Calculated properties

[DFT-HSE06] tetragonal Mg₃Sc₂Ru (space group P4/mmm): lowest Γ-point phonon frequency excluding acoustic modes (imaginary reported as negative) = 96.16 cm-1
[PET-OMat-S (machine-learned potential)] trigonal CaScAg₂Pb₂ (space group P3̄m1): lowest Γ-point phonon frequency excluding acoustic modes (imaginary reported as negative) = 46.01 cm-1
[DFT-PBEsol] trigonal InGa₃P₄ (space group P3m1): lowest Γ-point phonon frequency excluding acoustic modes (imaginary reported as negative) = 50.73 cm-1
[DFT-PBEsol] tetragonal RbLi₂CuSe₂ (space group I4mm): lowest Γ-point phonon frequency excluding acoustic modes (imaginary reported as negative) = 12.46 cm-1, average high-frequency dielectric constant = 4.520, strong optical absorption onset E_onset at 10 μm⁻¹ = 3.018 eV, spectral reflectance at 589 nm = 17.81 %, refractive index at 589 nm = 2.461, Im(ñ) at 589 nm = 0.000
[DFT-PBEsol] B2PSb (space group R3m), at 4 GPa: lowest Γ-point phonon frequency excluding acoustic modes (imaginary reported as negative) = 143.4 cm-1, average κL at room temperature = 184.0 W m-1 K-1, 300 K lattice thermal conductivity (LTC) transverse to the c axis = 201.8 W m-1 K-1, lattice thermal conductivity in the c direction at room temperature = 148.3 W m-1 K-1, Tr(κL)/3 at room temperature with zero isotopic mass variance = 232.7 W m-1 K-1
[DFT-r2SCAN] tetragonal Mg₂HfZr₃In₆ (space group I4mm): lowest Γ-point phonon frequency excluding acoustic modes (imaginary reported as negative) = 48.77 cm-1
[DFT-r2SCAN] tetragonal LuCo₂Ge₂ (space group I4/mmm): lowest Γ-point phonon frequency excluding acoustic modes (imaginary reported as negative) = 104.3 cm-1
[DFT-r2SCAN] ordered chalcopyrite ZnSnP₂, uniaxial strain ε = +0.8% along [001]: lowest Γ-point phonon frequency excluding acoustic modes (imaginary reported as negative) = 86.40 cm-1
[DFT-PBEsol] cubic Pt₃InC (space group Pm3̄m): lowest Γ-point phonon frequency excluding acoustic modes (imaginary reported as negative) = -65.78 cm-1
[HSE06+D3(BJ)] CdSn3O4 (space group Amm2), +2% biaxial strain in the (001) plane, other dimensions held: lowest Γ-point phonon frequency excluding acoustic modes (imaginary reported as negative) = 77.12 cm-1
[DFT-PBEsol] CaRh2InSi (space group I4mm), at 5 GPa: lowest Γ-point phonon frequency excluding acoustic modes (imaginary reported as negative) = 123.7 cm-1
[optPBE-vdW] In3AlSbAs3 (space group Amm2): lowest Γ-point phonon frequency excluding acoustic modes (imaginary reported as negative) = 38.42 cm-1
[DFT-r2SCAN] BaMn2Sn2 (space group I4/mmm), +1.5% shear strain between [100] and [001]: lowest Γ-point phonon frequency excluding acoustic modes (imaginary reported as negative) = 40.92 cm-1
[DFT-HSE06] rhombohedral TlScF₆ (space group R3̄) (remark: doubtful: two programs disagree under PBEsol): lowest Γ-point phonon frequency excluding acoustic modes (imaginary reported as negative) = 49.91 cm-1
[PET-OMAD-S (machine-learned potential)] monoclinic Al₂Ga₂NAs₃ (space group Cm): lowest Γ-point phonon frequency excluding acoustic modes (imaginary reported as negative) = 62.76 cm-1
[DFT-PBEsol] orthorhombic Al₃PAsSb (space group C222₁): lowest Γ-point phonon frequency excluding acoustic modes (imaginary reported as negative) = 71.50 cm-1
[DFT-PBEsol] tetragonal Zr₆IrPd (space group I4/mmm): lowest Γ-point phonon frequency excluding acoustic modes (imaginary reported as negative) = 60.74 cm-1, phonon contribution to the basal-plane electrical resistivity at room temperature = 44.27 μΩ·cm, phonon-limited electrical resistivity ρc at room temperature = 51.40 μΩ·cm, λe-ph = 0.698, mean free path le of conduction electrons at room temperature = 3.314 nm
[r²SCAN+D3(BJ)] trigonal Sn₂S₂SeTe (space group P3m1), uniaxial strain ε = -0.5% along [11̄00]: lowest Γ-point phonon frequency excluding acoustic modes (imaginary reported as negative) = 22.96 cm-1
[DFT-PBEsol] WPdCu (space group Cmcm): lowest Γ-point phonon frequency excluding acoustic modes (imaginary reported as negative) = 77.37 cm-1
[PBEsol+D3(BJ)] antifluorite Li₂Te, -1.5% biaxial strain parallel to (001): lowest Γ-point phonon frequency excluding acoustic modes (imaginary reported as negative) = 299.7 cm-1
[DFT-PBEsol] ScGa2AlO6 (space group R-3): lowest Γ-point phonon frequency excluding acoustic modes (imaginary reported as negative) = 140.8 cm-1, average high-frequency dielectric constant = 4.122, long-wavelength refractive index n∞ averaged over polarisation directions = 2.030, linear birefringence (e-ray index minus o-ray index) = -0.198
[vdW-DF2] CsLi2As (space group R-3m): lowest Γ-point phonon frequency excluding acoustic modes (imaginary reported as negative) = 29.88 cm-1
[DFT-PBEsol] rhombohedral Cs₃Rb₂CuSb₂ (space group R3̄m), +1.5% [0001]/[112̄0] shear strain: lowest Γ-point phonon frequency excluding acoustic modes (imaginary reported as negative) = 32.32 cm-1, average high-frequency dielectric constant = 7.227, long-wavelength refractive index n∞ averaged over polarisation directions = 2.688
[Stillinger-Weber (force field)] trigonal Zn₂Cd₄SeTe₅ (space group P3m1), -3% biaxial strain parallel to (0001): lowest Γ-point phonon frequency excluding acoustic modes (imaginary reported as negative) = 26.73 cm-1